First-principles data

Compound; System; Theory; Remark; Result
indium gallium oxide (amorphous, 2 In per 1 Ga); metal with a share of the trapped electrons at an O vacancy (charge 0); LAK ΔSCF on r2SCAN geometries; "not checked against measurements; a learned potential made the glass; some sites may ionize in a larger cell; some sites aren't minima in HSE06; some sites include a lasting rearrangement of the glass"; "mean shift in In 3d core-electron binding energy (ΔCEBE) across 40 sites where the atom is indium, measured from that element's average in the defect-free film -0.34 eV; In 3d BE shift vs. the defect-free film's In mean (lowest of 40 In sites) -0.88 eV; In 3d binding energy minus its mean over In atoms in the defect-free film, highest of 40 sites where the atom in question is In 0.11 eV; In 3d binding energy shift scatter (1σ, 40 sites where the selected atom is In) 0.26 eV; mean In 3d core-level binding-energy shift over the 5 sites bonded to 3 O (relative to the In mean in the defect-free film) -0.26 eV; mean In 3d core-level binding-energy shift over the 16 sites bonded to 4 O (relative to the In mean in the defect-free film) -0.38 eV"
amorphous In-Zn oxide (In:Zn = 5:1); "In atom (neighbours O at 2.09, 2.13, 2.18, 2.18 and 2.18 Å; H at 1.87 Å; nearest metal In at 3.13 Å; 1.87 Å from the defect) at an O vacancy with one H 3.7 Å away (charge -1; as H on metal; the missing O was bonded to 3 In; the metals nearest to the vacant site are In at 1.9 Å, In at 2.0 Å, In at 2.4 Å, In at 2.7 Å and Zn at 4.0 Å)"; r2SCAN ΔSCF; "not checked against measurements; a learned potential made the glass; the structure isn't a minimum in HSE06; it may ionize in a larger cell; metals trap two of the electrons, and in HSE06 such forms are almost never as stable as charge +1; without the cell's charged background, about 0.2 eV higher per unit of positive charge"; In 3d core-level binding energy shift relative to the In average in the defect-free film -0.62 eV
amorphous In-Ga oxide (In:Ga = 3:1); "In atom (neighbours O at 2.02, 2.28, 2.31, 2.35 and 2.55 Å; H at 1.72 Å; nearest metal In at 3.27 Å; 1.72 Å from the defect) at an O vacancy holding one H (charge -1; as H on metal; the missing O was bonded to 3 In and 1 Ga; nearest metals Ga at 1.7 Å, In at 1.9 Å, In at 2.4 Å, In at 2.5 Å and In at 3.6 Å)"; r2SCAN ΔSCF; "not checked against measurements; a learned potential made the glass; it may ionize in a larger cell; metals trap two of the electrons, and in HSE06 such forms are almost never as stable as charge +1; without the cell's charged background, about 0.2 eV higher per unit of positive charge"; In 3d core-level binding energy shift relative to the In average in the defect-free film 0.00 eV
a-InGaZnO (In:Ga:Zn = 3:1:1); "In atom (neighbours O at 2.10, 2.19, 2.21 and 2.24 Å; H at 1.74 Å; nearest metal In at 3.33 Å; 1.74 Å from the defect) at an O vacancy holding two H (charge 0; as two H on metals; the missing O was bonded to 1 In and 2 Ga; nearest metals Ga at 2.0 Å, Ga at 2.2 Å, In at 2.7 Å, In at 3.4 Å and In at 3.6 Å)"; r2SCAN ΔSCF; "not checked against measurements; a learned potential made the glass"; In 3d core-level binding energy shift relative to the In average in the defect-free film -0.47 eV